First-principles data

## TiGe2O6 (C2, No. 5)
SevenNet-l3i5 (machine-learned potential) results
remark: without LO-TO splitting
maximum zone-center phonon frequency (no LO-TO splitting): 938 cm-1